| crystal | symmetry | case | method | remark | result |
|---|---|---|---|---|---|
| HfZrO4 | Pc, No. 7 | oxygen–tungsten complex (O_i–W_Hf), polar orthorhombic phase, Hf and Zr in alternate (001) planes, charge -1, spin 1/2, about C1 symmetry, nucleus: O with 1 W at 2.10 Å, 2 Zr at 2.22 to 2.38 Å and 1 Hf at 2.31 Å, 2.1 Å from the atom with the most spin | PBEsol on HSE06 geometries | - | ¹⁷O hyperfine coupling (Axx + Ayy + Azz)/3 1.52 MHz; anisotropic ¹⁷O hyperfine coupling constant b (A∥ = a + 2b) -4.78 MHz; ∫(ρ↑ − ρ↓) dV over the atom's Voronoi cell 0.047 electrons |
| C2 on Al/Co-terminated CoAl(110) in the presence of preadsorbed AlCl (6.6 × 10¹⁴ cm⁻²) | - | 0.91 nm² surface supercell | r²SCAN+rVV10//rev-vdW-DF2 | the same calculation in rev-vdW-DF2 missed its lab check on clean surfaces; the program warned about an electronic state; the slab's lower magnetic state isn't used | E_ads − E_ads(clean surface), positive if weaker 0.08 eV |
| α-Al2O3 (1-102), clean surface | - | surface unit cell of 1.22 nm² | r²SCAN+rVV10 | - | valence band maximum of the slab's upper half relative to vacuum -6.56 eV; lowest unoccupied eigenvalue of the upper half of the slab, aligned to the vacuum level -1.76 eV |
| wurtzite AlN | P6_3mc, No. 186 | vacancy–germanium complex (Vac_Al–Ge_Al), charge 0, spin 1, about C1 symmetry, nucleus: Al with 4 N at 1.87 to 1.90 Å, 3.17 Å from the atom with the most spin | PBEsol on HSE06 geometries | the isotropic part lacks core polarization | isotropic ²⁷Al HFCC -10.4 MHz; axial part b of the aluminum-27 hyperfine interaction (A∥ = A_iso + 2b) 0.40 MHz |
| fluorinated (-111)-oriented slab of monoclinic HfO2 with 18.3 × 10¹⁴ fluorine atoms per cm² | - | ligand transfer F* + PCl3 → Cl* + PFCl2, which hands Cl to a top Hf atom (originally bonded to 5 F and 3 O), surface unit cell of 1.31 nm² | transition-state theory on HSE06-D3(BJ)//r²SCAN+rVV10 | r2SCAN+rVV10 missed its lab check on barriers; a lower path may exist; the starting site has a lower form; the surface is metastable, as it has a lower form | log10 of the gas-surface reaction rate per open site in s⁻¹ at 1 Torr and 150 °C, gas phase as the initial state -12.3; log10 of the gas-surface reaction rate per open site in s⁻¹ at 1 Torr and 250 °C, gas phase as the initial state -9.9; log10 of the gas-surface reaction rate per open site in s⁻¹ at 1 Torr and 350 °C, gas phase as the initial state -8.2; common logarithm of the elementary-step rate constant in s⁻¹ at 150 °C, referenced to the adsorbed state -7.8; common logarithm of the elementary-step rate constant in s⁻¹ at 250 °C, referenced to the adsorbed state -4.0; common logarithm of the elementary-step rate constant in s⁻¹ at 350 °C, referenced to the adsorbed state -1.4 |
| Ge(100)-(2×1), with one SH and one H on each dimer, and every SH on the same side of the row | - | band of the bend of SH bonded to Ge (2 modes per cell) at the reacting site after the step S-H* + Hf(NMe2)4 → S-Hf(NMe2)3* + HNMe2, 1.3 nm² cell | r²SCAN+rVV10 | the product may have lower forms | ω_harm (lowest mode of the band) 730 1/cm; harmonic wavenumber of the highest mode in the band 764 1/cm |
| (2×1)-reconstructed Si(100) surface with each dimer atom capped by a single H | - | etch step H2O2(g) → H2O (near the surface, with no covalent bond to it) + O (on the site's neighbour Si and the site's own Si), with the surface's Si-Si (the named bond) parted (the first reaction of H2O2 near the Si-Si back bond of (*Si)2(*SiH)Si(OH)), 1.18 nm² supercell | r²SCAN+rVV10 | - | Δμ⊥ per cell (initial surface → TS, outward positive) -0.11 e Å; change Δp in the outward component of the cell's electric dipole moment from the starting surface to the final state with products adsorbed 0.10 e Å |
| NbN | Fm-3m | in tension along [210], other stresses relaxed | DFT (PBEsol) | not checked against measurements; in r2SCAN the structure is unstable, or nearly so, even before it's strained; earlier instabilities weren't tested | critical engineering strain εc at peak tensile stress 6.6 % |
| one Au adatom at the triangular-microfaceted B step of the Ag(111) surface | - | - | transition-state theory on r²SCAN+rVV10 | this method missed its lab check on barriers | edge-diffusion jump rate per path along the base of the step at 25 °C 100000 s⁻¹; edge-diffusion jump rate per path along the base of the step at 100 °C 2.8e+06 s⁻¹; edge-diffusion jump rate per path along the base of the step at 250 °C 1.2e+08 s⁻¹; edge-diffusion jump rate per path along the base of the step at 400 °C 9.6e+08 s⁻¹ |
| an extra Ar atom in amorphous TiSi | - | mean over cells, without zero-point energy | r2SCAN meta-GGA | not checked against measurements; a site's energy may be too low, if the glass itself settled; a most stable site has a host atom moved to another place, and a lower one may have been missed; a learned potential made the glass | solution energy at the most stable site per atom, from Ar gas 4.19 eV |
| GaAlAs2 (space group P-4m2) with 12.5% of the Al atoms replaced by Si (1.4×10²¹ cm⁻³) | - | ordered alloy, periodic dopants in charge state q = 0, undoped lattice parameters from r2SCAN, w/o SOC | r2SCAN meta-GGA | not checked against measurements; the sampled k-points may miss some valleys | EF − EC 0.500 eV |
| amorphous Ga-Zn-O with Ga:Zn = 2:1 | - | 13 non-hydroxyl O atoms (those within 4 Å of the defect) at interstitial H (charge -1; as a hydroxyl; nearest metals Ga at 2.5 Å, Ga at 2.7 Å, Ga at 3.1 Å, Ga at 3.3 Å and Ga at 3.3 Å) | r2SCAN meta-GGA | not checked against measurements; a learned potential made the glass; metals trap two of the electrons; includes a lasting rearrangement of the glass; without the cell's charged background, about 0.2 eV higher per unit of positive charge | mean O 1s binding energy shift in the initial-state approximation, relative to the same atoms without the defect -0.18 eV |
| one Sn adatom at the triangular-microfaceted B step of the Zn(0001) surface | - | - | DFT (PBEsol) | the same calculation in r2SCAN+rVV10 missed its lab check on barriers | barrier to adatom hopping along the ascending step edge, on the lower terrace side 0.173 eV; activation energy for hopping down over the step edge, starting at the upper edge 0.770 eV; push-out barrier for step descent, from the upper edge 0.237 eV |
| beta-Ga2O3 | - | hafnium–beryllium complex (Hf_Ga–Be_Ga), charge +1, spin 1/2, on the Ga site with 4 O at a mean 1.84 Å and the Ga site with 6 O at a mean 2.00 Å, about C1 symmetry, nucleus: Ga with 6 O at 1.92 to 2.11 Å, 2.11 Å from the atom with the most spin | DD-PBE0 on HSE06 geometries | the isotropic part lacks core polarization | isotropic hyperfine parameter a(⁶⁹Ga) -45.3 MHz; anisotropic part (A∥ − a_iso)/2 of the ⁶⁹Ga hyperfine interaction -0.81 MHz |
| amorphous Ga-Zn-O with Ga:Zn = 1:2 | - | O atom (neighbours Ga at 1.83 Å (which has 5 O), Zn at 1.92 Å (4 O), Zn at 1.93 Å (3 O); 2.93 Å from the defect) at an O vacancy (charge 0; the missing O was bonded to 1 Ga and 3 Zn; nearest metals Zn at 1.4 Å, Zn at 1.8 Å, Zn at 1.8 Å, Ga at 3.2 Å and Zn at 3.2 Å) | r²SCAN with a full core hole | such values missed their lab check; a learned potential made the glass; includes a lasting rearrangement of the glass | O K-edge absorption onset shift relative to the same atom without the defect 0.42 eV; centre-of-gravity shift of the O K-edge absorption spectrum with respect to the same atom in the defect-free cell 0.02 eV |
| HfSiO4 | I41/amd | Be on Si's site | DD-RSH-CAM | this charge state isn't settled | distance between Be and its nearest neighbor O in the +2 charge state 1.42 Å; Be off-site displacement, q = +2 0.43 Å; distance between Be and its nearest neighbor O in the +1 charge state 1.52 Å; Be off-site displacement, q = +1 0.17 Å; distance between Be and its nearest neighbor O in the 0 charge state 1.57 Å; Be off-site displacement, q = 0 0.21 Å |
| non-polar orthorhombic HfO2 (space group Pbcn) doped with 3.12 cat.% Be and charge-balanced by oxygen vacancies on 1.56% of oxygen sites | - | lattice-matched to the polar phase's (001) plane under -2% biaxial strain, own minimum-energy orientation, cation disorder from a single Hf31BeO63 SQS | HSE06 on r²SCAN+rVV10 geometries | not checked against measurements | computed energy gap (counting any defect levels) 5.71 eV |
| Si vacancy near the HfSiO4/Si(001) interface | - | Si region, 8.6 Å from its upper (001) boundary with HfSiO4 (interface no. 1), 4 Si in the site's first coordination shell | r2SCAN meta-GGA | one site in one model; the defect moves or rebonds away from this site; not converged with the cell's size; the same calculation in HSE06 missed its lab check | effective Hubbard correlation energy U of the defect at charge 0 0.35 eV; effective Hubbard correlation energy U of the defect at charge -1 0.39 eV; effective Hubbard correlation energy U of the defect at charge -2 0.79 eV |
| α-cristobalite SiO2(101) surface with 4.9 single silanol groups per nm² | - | band of the symmetric N-C stretch of CH3 bonded to N (2 modes per cell) at the reacting site before the step O-Hf(C5H5)(NMe2)2* → O-HfH(C5H5)(NMe2)* + MeN=CH2 (earlier: HfCp(NMe2)3 binds at O-H and loses NMe2 as HNMe2), 1.6 nm² supercell | r²SCAN+rVV10 | such values missed their lab check in r2SCAN+rVV10 | ω_harm (lowest mode of the band) 937 1/cm; harmonic wavenumber of the highest mode in the band 963 1/cm; harmonic frequency ω seen with the IR field perpendicular to the surface plane 938 1/cm; harmonic vibrational frequency (E ∥ surface) 948 1/cm |
| β-Si3N4(0001) with 6.0 NH2 and 6.0 NH per nm² | - | etch step (*N)2Si(OH)2 + H2O(g) + H2O(g) → (*N)Si(OH)3 + *NH + H2O(g) (H2O breaking the Si-N back bond, with a second H2O as the proton's relay; once the site has reacted with 1 H2O; the site also has a dative bond to *NH2), 1.50 nm² cell | HSE06-D3(BJ)//r²SCAN+rVV10 with a ωB97M-V cluster correction | not checked against measurements; includes the relief of any strain from the step before; other bonds change too | ΔE_rxn with reactants and products at infinite separation -1.03 eV; energy change on forming the adsorbed products from the separated reactants -1.74 eV |
| the gas-phase protolysis Rh(EtCp)(CO)2 + CH3SH → Rh(CH3S)(CO)2 + EtCpH | - | EtCpH: 1-ethylcyclopentadiene | PBE0-D3(BJ)//ωB97X-D3(BJ) | the same calculation in ωB97M-V missed its lab check on transition metals' reaction enthalpies | ΔH of reaction at 298 K 100.8 kJ mol⁻¹ |
| bare Rh(111) | - | surface Rh atom (bonded to 9 Rh, and to Co of the adsorbate; level with the adsorbate-free surface's top heavy atom; one of 3 alike) beside the adsorbed product of the step Co(C5H5)(CO)* → Co(C5H5)* + CO* (earlier: CoCp(CO)2 dissociates at its bond to CO), coverage 1.01 per nm² | r²SCAN ΔSCF on r²SCAN+rVV10 geometries | its lab check passed, but had no case like this; may be in another magnetic state; the product may have lower forms | Rh 3d5/2 core-level binding energy relative to EF (calibrated against one experimental peak) 306.95 eV; Rh 3d5/2 chemical shift referenced to the substrate's own Rh 3d5/2 line -0.27 eV; ΔBE_initial(Rh 3d5/2) vs. substrate peak -0.31 eV; relaxation contribution to the Rh 3d5/2 chemical shift with respect to the substrate peak 0.04 eV |
| gallium substituting for hafnium near the interface of amorphous HfO2 on amorphous InGa3Zn2O8 | - | interface 2, depth 1.5 Å into a-HfO2, 6 oxygen neighbors | r2SCAN meta-GGA | one site in one model; involves a charge at which the stack's own anions bond to each other; the same calculation in HSE06 missed its lab check | (+1/-1) charge transition level above the VBM of amorphous InGa3Zn2O8 0.36 eV |
| amorphous indium gallium zinc oxide with an atomic ratio of In:Ga:Zn = 2:3:1 | - | O atom (bonded to 2 Ga and 1 Zn; 3.56 Å from the defect) at an O vacancy holding one H (charge +1; as H on metal; the missing O was bonded to 2 Ga and 1 Zn; nearest metals Ga at 1.7 Å, Zn at 2.2 Å, Ga at 2.2 Å, Zn at 2.8 Å and Ga at 3.2 Å) | HSE06 on r²SCAN geometries | such values missed their lab check; a learned potential made the glass; includes a lasting rearrangement of the glass | NQCC C_Q for ¹⁷O 5.53 MHz |